Crystal & System & Theory & Remark & Result \\
\hline
the gas-phase reaction RuCp(SiH3)(CO)2 → Ru(SiH3)(CO)2 + Cp & - & a collision-limit estimate on ωB97M(2)//PBE0-D3(BJ) & not checked against measurements; far from the other functionals & log10 of an upper bound on the high-pressure rate constant in s⁻¹ (200 °C) -34.6; log10 of an upper bound on the high-pressure rate constant in s⁻¹ (300 °C) -24.8; log10 of an upper bound on the high-pressure rate constant in s⁻¹ (400 °C) -18.0 \\
gas-phase reaction LaCl3(OMe2) → LaCl3 + Me2O & - & a collision-limit estimate on ωB97M-V//PBE0-D3(BJ) & not checked against measurements & log10 of an upper bound on the high-pressure rate constant in s⁻¹ (200 °C) 5.1; log10 of an upper bound on the high-pressure rate constant in s⁻¹ (300 °C) 7.3; log10 of an upper bound on the high-pressure rate constant in s⁻¹ (400 °C) 8.8 \\
gas-phase reaction P(NCO)3 → P(NCO)2 + NCO & - & a collision-limit estimate on ωB97M-V//PBE0-D3(BJ) & not checked against measurements & log10 of an upper bound on the high-pressure rate constant in s⁻¹ (200 °C) -20.2; log10 of an upper bound on the high-pressure rate constant in s⁻¹ (300 °C) -13.4; log10 of an upper bound on the high-pressure rate constant in s⁻¹ (400 °C) -8.6 \\
gas-phase reaction Rh(MeCp)(chd) → Rh(chd) + MeCp & chd: 1,3-cyclohexadiene & a collision-limit estimate on ωB97M(2)//PBE0-D3(BJ) & not checked against measurements; far from the other functionals; a structure keeps a stray imaginary mode & log10 of an upper bound on the high-pressure rate constant in s⁻¹ (200 °C) -32.3; log10 of an upper bound on the high-pressure rate constant in s⁻¹ (300 °C) -23.0; log10 of an upper bound on the high-pressure rate constant in s⁻¹ (400 °C) -16.4 \\
gas-phase reaction Ti(OMe)4(NH2Me) → Ti(OMe)4 + MeNH2 & - & a collision-limit estimate on ωB97M-V//PBE0-D3(BJ) & not checked against measurements; at the collision or kT/h limit & log10 of an upper bound on the high-pressure rate constant in s⁻¹ (300 °C) 13.1 \\
gas-phase reaction TiCp2Me2 → TiCp2Me + Me & - & a collision-limit estimate on r2SCAN-D4//PBE0-D3(BJ) & not checked against measurements & log10 of an upper bound on the high-pressure rate constant in s⁻¹ (200 °C) 0.5; log10 of an upper bound on the high-pressure rate constant in s⁻¹ (300 °C) 3.7; log10 of an upper bound on the high-pressure rate constant in s⁻¹ (400 °C) 5.9 \\
gas-phase reaction HfF3(OH) → HfF3 + OH & - & a collision-limit estimate on r2SCAN-D4//PBE0-D3(BJ) & not checked against measurements & log10 of an upper bound on the high-pressure rate constant in s⁻¹ (200 °C) -42.4; log10 of an upper bound on the high-pressure rate constant in s⁻¹ (300 °C) -32.1; log10 of an upper bound on the high-pressure rate constant in s⁻¹ (400 °C) -24.8 \\
gas-phase reaction [FeCl2]2 → 2 FeCl2 & - & a collision-limit estimate on PBE0-D3(BJ) & not checked against measurements; a ground state's spin is unsure & log10 of an upper bound on the high-pressure rate constant in s⁻¹ (200 °C) 3.0; log10 of an upper bound on the high-pressure rate constant in s⁻¹ (300 °C) 5.7; log10 of an upper bound on the high-pressure rate constant in s⁻¹ (400 °C) 7.5 \\
gas-phase reaction GaMe3(SMe2) → GaMe3 + Me2S & - & a collision-limit estimate on PBE0-D3(BJ) & not checked against measurements & log10 of an upper bound on the high-pressure rate constant in s⁻¹ (200 °C) 11.4; log10 of an upper bound on the high-pressure rate constant in s⁻¹ (300 °C) 12.4; log10 of an upper bound on the high-pressure rate constant in s⁻¹ (400 °C) 13.1 \\
gas-phase reaction TeCl → Te + Cl & - & a collision-limit estimate on ωB97M-V//PBE0-D3(BJ) & not checked against measurements; spin-orbit coupling is treated only roughly & log10 of an upper bound on the high-pressure rate constant in s⁻¹ (200 °C) -14.1; log10 of an upper bound on the high-pressure rate constant in s⁻¹ (300 °C) -9.1; log10 of an upper bound on the high-pressure rate constant in s⁻¹ (400 °C) -5.5 \\
gas-phase reaction [Ag(OH)]2 → 2 Ag(OH) & - & a collision-limit estimate on ωB97M-V//PBE0-D3(BJ) & not checked against measurements & log10 of an upper bound on the high-pressure rate constant in s⁻¹ (200 °C) -2.1; log10 of an upper bound on the high-pressure rate constant in s⁻¹ (300 °C) 1.3; log10 of an upper bound on the high-pressure rate constant in s⁻¹ (400 °C) 3.6 \\
gas-phase reaction SiCl → Si + Cl & - & a collision-limit estimate on r2SCAN-D4//PBE0-D3(BJ) & not checked against measurements & log10 of an upper bound on the high-pressure rate constant in s⁻¹ (200 °C) -32.7; log10 of an upper bound on the high-pressure rate constant in s⁻¹ (300 °C) -24.4; log10 of an upper bound on the high-pressure rate constant in s⁻¹ (400 °C) -18.5 \\
gas-phase reaction Nb(OiPr)5 → Nb(OiPr)4 + OiPr & - & a collision-limit estimate on PBE0-D3(BJ) & not checked against measurements & log10 of an upper bound on the high-pressure rate constant in s⁻¹ (200 °C) -19.8; log10 of an upper bound on the high-pressure rate constant in s⁻¹ (300 °C) -12.7; log10 of an upper bound on the high-pressure rate constant in s⁻¹ (400 °C) -7.7 \\
the gas-phase reaction In(NMe2)2 → In(NMe2) + NMe2 & - & a collision-limit estimate on ωB97M(2)//PBE0-D3(BJ) & not checked against measurements & log10 of an upper bound on the high-pressure rate constant in s⁻¹ (200 °C) 11.5; log10 of an upper bound on the high-pressure rate constant in s⁻¹ (300 °C) 12.8 \\
gas-phase reaction AlH3(NEtMe2) → AlH3 + NEtMe2 & - & a collision-limit estimate on r2SCAN-D4//PBE0-D3(BJ) & not checked against measurements & log10 of an upper bound on the high-pressure rate constant in s⁻¹ (200 °C) 2.9; log10 of an upper bound on the high-pressure rate constant in s⁻¹ (300 °C) 5.5; log10 of an upper bound on the high-pressure rate constant in s⁻¹ (400 °C) 7.3 \\
gas-phase reaction Zr(MeCp)Br3 → Zr(MeCp)Br2 + Br & - & a collision-limit estimate on ωB97M-V//PBE0-D3(BJ) & not checked against measurements & log10 of an upper bound on the high-pressure rate constant in s⁻¹ (200 °C) -24.5; log10 of an upper bound on the high-pressure rate constant in s⁻¹ (300 °C) -17.2; log10 of an upper bound on the high-pressure rate constant in s⁻¹ (400 °C) -12.1 \\
gas-phase reaction WO2(OtBu)2 → WO2(OtBu) + OtBu & - & a collision-limit estimate on ωB97M-V//PBE0-D3(BJ) & not checked against measurements & log10 of an upper bound on the high-pressure rate constant in s⁻¹ (200 °C) -29.1; log10 of an upper bound on the high-pressure rate constant in s⁻¹ (300 °C) -20.4; log10 of an upper bound on the high-pressure rate constant in s⁻¹ (400 °C) -14.2 \\
gas-phase reaction Pd(thd)2 → Pd(thd) + thd & thd: 2,2,6,6-tetramethyl-3,5-heptanedionato & a collision-limit estimate on ωB97M(2)//PBE0-D3(BJ) & not checked against measurements & log10 of an upper bound on the high-pressure rate constant in s⁻¹ (200 °C) -18.5; log10 of an upper bound on the high-pressure rate constant in s⁻¹ (300 °C) -11.2; log10 of an upper bound on the high-pressure rate constant in s⁻¹ (400 °C) -6.0 \\
gas-phase reaction GaMe3(NHMe2) → GaMe3 + HNMe2 & - & a collision-limit estimate on r2SCAN-D4//PBE0-D3(BJ) & not checked against measurements & log10 of an upper bound on the high-pressure rate constant in s⁻¹ (200 °C) 9.1; log10 of an upper bound on the high-pressure rate constant in s⁻¹ (300 °C) 10.7; log10 of an upper bound on the high-pressure rate constant in s⁻¹ (400 °C) 11.7 \\
gas-phase reaction [V(OH)4]2 → 2 V(OH)4 & - & a collision-limit estimate on ωB97M-V//PBE0-D3(BJ) & not checked against measurements; a ground state's spin is unsure & log10 of an upper bound on the high-pressure rate constant in s⁻¹ (200 °C) 10.2; log10 of an upper bound on the high-pressure rate constant in s⁻¹ (300 °C) 12.0 \\
gas-phase reaction Hf(SiMe3)(OMe)3 → Hf(OMe)3 + SiMe3 & - & a collision-limit estimate on r2SCAN-D4//PBE0-D3(BJ) & not checked against measurements & log10 of an upper bound on the high-pressure rate constant in s⁻¹ (200 °C) -6.2; log10 of an upper bound on the high-pressure rate constant in s⁻¹ (300 °C) -1.5; log10 of an upper bound on the high-pressure rate constant in s⁻¹ (400 °C) 1.8 \\
the gas-phase reaction AlMe3(OH2) → AlMe3 + H2O & - & a collision-limit estimate on ωB97M(2)//PBE0-D3(BJ) & not checked against measurements & log10 of an upper bound on the high-pressure rate constant in s⁻¹ (200 °C) 9.7; log10 of an upper bound on the high-pressure rate constant in s⁻¹ (300 °C) 10.9; log10 of an upper bound on the high-pressure rate constant in s⁻¹ (400 °C) 11.6 \\
the gas-phase reaction SiF3(NiPr2) → SiF3 + NiPr2 & - & a collision-limit estimate on r2SCAN-D4//PBE0-D3(BJ) & not checked against measurements & log10 of an upper bound on the high-pressure rate constant in s⁻¹ (200 °C) -24.6; log10 of an upper bound on the high-pressure rate constant in s⁻¹ (300 °C) -16.9; log10 of an upper bound on the high-pressure rate constant in s⁻¹ (400 °C) -11.4 \\
gas-phase reaction Si(iPr)(OMe)3 → Si(OMe)3 + iPr & - & a collision-limit estimate on ωB97M(2)//PBE0-D3(BJ) & not checked against measurements & log10 of an upper bound on the high-pressure rate constant in s⁻¹ (200 °C) -21.7; log10 of an upper bound on the high-pressure rate constant in s⁻¹ (300 °C) -14.4; log10 of an upper bound on the high-pressure rate constant in s⁻¹ (400 °C) -9.2 \\